Calculated properties

formula	space group	functional	mean atomic volume [Å³/atom]
Ag2 Ba3 Sb4	No. 12	HSE06 hybrid DFT	33.5